Calculations on a nearest-neighbor Ta_Hf–N_O pair in monoclinic hafnium oxide (P21/c) (charge +1, spin 1/2, on the O site with 3 Hf at a mean 2.08 Å, about C1 symmetry, nucleus: O with 3 Hf at 2.03 to 2.16 Å, 2.8 Å from the atom with the most spin) with HSE06 (remark: this charge is never the stable one) yield a ¹⁷O hyperfine coupling (Axx + Ayy + Azz)/3 of -9.57 MHz, an anisotropic ¹⁷O hyperfine coupling constant b (A∥ = a + 2b) of -4.83 MHz, a CQ(¹⁷O) of 0.90 MHz, a nuclear quadrupole coupling asymmetry η of 0.87, a local spin population from Voronoi analysis of 0.028 electrons and a site-projected net spin of s character (PAW sphere) of 0.001 electrons.

With DD-PBE0 on HSE06 geometries, we obtain for the point defect Ir_Al in alpha-alumina (R-3c) (charge -2, spin 1, about C3 symmetry, nucleus: O with 4 Al at 1.84 to 2.00 Å, 4.87 Å from the atom with the most spin, mean of 3 alike) (remark: this charge is never the stable one) a ¹⁷O hyperfine coupling (Axx + Ayy + Azz)/3 of -1.53 MHz, an anisotropic ¹⁷O hyperfine coupling constant b (A∥ = a + 2b) of -0.32 MHz, a CQ(¹⁷O) of 3.10 MHz and a local spin population from Voronoi analysis of 0.003 electrons.